Calculated properties

HSE run on Cu2Ga2S5 in P63/mmc finished: theoretical electronic band gap = 0.00 eV